Simulation summary

* Mn2Sb3 [R-3c, no. 167]: PET-OMat-S (machine-learned potential) softest optical mode frequency at q = 0 (negative if unstable) 58.70 cm⁻¹
* GaCu2Ag [P4/mmm, no. 123], at the lattice parameters of AuCu2Ag: GGA-PBEsol Debye temperature from elastic wave velocities 245.2 K
* V2TiSi2C5 [P3m1], +1% biaxial strain in the (0001) plane: PBEsol+DMFT largest paramagnetic-state d-shell local moment at long times 0.250 μB, maximum short-time (τ = 0) d-shell moment 1.696 μB, quasiparticle mass renormalisation 1.194
* Hf3NbO8 [Cmmm, no. 65], +4.5% uniaxial strain parallel to [010]: HSE06 calculated bandgap energy 0.00 eV
* MnSnS3 [P21/m], spins ferromagnetic: HSEsol total magnetic moment per atom 0.95 μ_B/atom
* carbon dioxide (CO2) [P42/mnm, no. 136], pressure: 1 GPa: MGGAC electron effective mass m* 0.70 m_0
* C4H4Cl2 [P-1, no. 2]: GW (G0W0 from r2SCAN) calculated bandgap energy 5.39 eV
* MoPt3 [Pm-3m, no. 221], (001) biaxial strain, ε∥ = +1.5%, ε⊥ = 0: GGA-PBEsol DOS within ~0.2 eV of EF 1.058 states/eV per atom, spin polarization around the Fermi energy 25.71 %, largest atomic spin magnetic moment 1.341 μB, strain-induced change in total energy 11.83 meV atom⁻¹, mean in-plane normal stress in the tension-positive convention 8.478 GPa
* La2Cu2O5 [Pbam], +2.4% biaxial strain in the (001) plane, other dimensions held: HSE12s+SOC calculated bandgap energy 0.00 eV
* MnFe5Al4 [P4/mmm, no. 123]: r²SCAN total magnetic moment per atom 1.32 μ_B/atom
* WMo2Ni [R-3m, no. 166]: GGA-PBEsol (remark: without LO-TO splitting) top zone-centre optical mode 250 cm⁻¹
* BaCdNH [P63mc, no. 186]: PET-MAD-S 1.6 (machine-learned potential) bulk modulus B0 52 GPa